Computed values

Zn8Fe2O11 (P2) by r2SCAN+U -> crystal density 5.48 g cm⁻³, energy relative to the most stable decomposition products 115 meV atom⁻¹
Na₂Mn(SO₄)₂·2H₂O (#14) by r2SCAN+U -> magnetic moment 0.0 μB/atom
chalcopyrite BeCN₂ (#122) by diffusion Monte Carlo on cohesion (with LDA's fixed nodes) -> DMC cohesive energy 5.64 eV atom⁻¹
Cs3AuPb2Sn2 (Pmmn), (210) surface by r2SCAN+rVV10 (remark: perhaps lowered by a distortion) -> E_surf 0.3 J/m2
Ba2Mg3Sn2 (Cmcm) by r2SCAN -> magnetic moment 0.0 μB/atom
YSbSe4 (Cc) by r2SCAN+rVV10 -> average volume per atom 27 Å³ per atom
YSbO4 (P2/c) by r2SCAN -> magnetic moment 0.0 μB/atom
V2Mn3Ge (P63/mmc) by r2SCAN -> formation energy from the elements -0.1 eV atom⁻¹
AlNbRh₂ (#123) by r2SCAN -> magnetic moment 0.0 μB/atom
K2Nb5O9 (P4/mmm), double counting: following, bands: r2scan, kelvin: 600 by r2SCAN+DMFT at 600 K -> magnetic-ion PDOS normalized to the total DOS at the poorer DMFT gap edge (0 when the gap is absent or determined by a wide band) 0.00 %
Hf₂PdO₆ (#15) by r2SCAN -> formation energy from the elements -2.6 eV atom⁻¹
AlCa₂Li₉NF₁₃ (#139) by r2SCAN -> bulk elastic modulus 87 GPa
Sr5As2O2 (Ima2) by r2SCAN -> magnetic moment 0.0 μB/atom
Si₂Sb₃ (#12) by r2SCAN+rVV10 -> average volume per atom 30 Å³ per atom
CaBa₃GeN₄ (#2) by r2SCAN -> crystal density 5.52 g cm⁻³, energy relative to the most stable decomposition products 20 meV atom⁻¹, crystal binding energy relative to isolated atoms 4.23 eV atom⁻¹
Hf₂GeO₆ (#88) by r2SCAN -> magnetic moment 0.0 μB/atom
Fe3Co4Sn (P4/mmm) by r2SCAN -> formation energy from the elements -0.1 eV atom⁻¹
Sn₂MoNb (#51) by r2SCAN -> magnetic moment 0.0 μB/atom
Ga₂PtSiS₆ (#14) by r2SCAN+rVV10 -> crystal density 4.00 g cm⁻³, energy relative to the most stable decomposition products 56 meV atom⁻¹, crystal binding energy relative to isolated atoms 4.23 eV atom⁻¹
SiTe₂ (#72) by HSE06 -> theoretical energy gap 1.1 eV
BiIn₂BaSb(0 0 1) (#10) by r2SCAN+rVV10 -> E_surf 0.4 J/m2
PdGeSb₂S₆ (#12) by r2SCAN+rVV10 -> average volume per atom 25 Å³ per atom
Ru₂CoO₄ (#227) by r2SCAN+U -> crystal density 6.99 g cm⁻³, energy relative to the most stable decomposition products 100 meV atom⁻¹, DOS at the Fermi level 0.34 per eV per atom
Fe6AlTi4O16(AsO4) (C2) by HSE06 -> average altermagnetic splitting ⟨ΔE⟩ from HSE06 0.207 eV